DFT results

ωB97X-D3(BJ) predicts that gaseous Sc(NH2)(OEt)2 (name: amidodiethoxoscandium) has a d(Sc–N) of 2.001 Å, a distance between the central Sc atom and a coordinating O atom of 1.876 Å, a N–Sc–O angle of 118 ° and a bond angle ∠(O–Sc–O) of 124 °.